Within transition-state theory on rev-vdW-DF2//r²SCAN+rVV10, the reaction [C4H9S]* + ZrCp(NMe2)3 → NMe2* + [C4H9S]Zr(C5H5)(NMe2)2 (ZrCp(NMe2)3 = (cyclopentadienyl)tris(dimethylamido)zirconium) at a full inhibitor layer of butanethiol (bound by BuSH + OH* → C4H9S* + H2O; 3.3 per nm²) on a-HfO2 slab with 6.7 surface OH per nm² (1.19 nm² supercell, gas pressure 10 Pa) (remark: not checked against measurements; from a constrained structure, not a true saddle; one patch of a glass that a learned potential made; with estimated vibrations) is found to have a log₁₀ of the net reaction rate per surface site (s⁻¹) at 150 °C, side reactions ignored of -15.1, a log₁₀ of the net reaction rate per surface site (s⁻¹) at 250 °C, side reactions ignored of -13.2 and a log₁₀ of the net reaction rate per surface site (s⁻¹) at 350 °C, side reactions ignored of -12.0.